DFT results

| Formula | Space group | System | Functional | Distance from the Ir atom to its nearest neighbour, N (charge +2) [Å] | Displacement of the Ir atom from the lattice site (charge +2) [Å] | Distance from the Ir atom to its nearest neighbour, N (charge +1) [Å] | Displacement of the Ir atom from the lattice site (charge +1) [Å] | Distance from the Ir atom to its nearest neighbour, N (charge 0) [Å] | Displacement of the Ir atom from the lattice site (charge 0) [Å] |
|---|---|---|---|---|---|---|---|---|---|
| monoclinic ordered In0.125Al0.875N | Cm, monoclinic | Ir substituting for In (IrIn), atomically ordered alloy | DD-RSH-CAM | 1.90 | 0.10 | 1.96 | 0.14 | 2.02 | 0.08 |